AgIn (P-6m2), +1% uniaxial strain along [11-20] by GGA-PBEsol → density of electronic states g(E) within roughly 0.2 eV on either side of the Fermi level 0.288 states/eV per atom, strain energy E_s 0.347 meV per atom, uniaxial stress (tension positive) 0.513 GPa
AlTaO4 (aluminium tantalate) (Cmmm) by r²SCAN → formation enthalpy -3.2 eV per atom
FeNiB2 (Amm2), -1.5% biaxial strain parallel to (001) by GGA-PBE → net magnetization 0.3 Bohr magnetons per atom
Li2TaNbO6 (R-3) by r²SCAN → calculated lowest direct bandgap 3.460 eV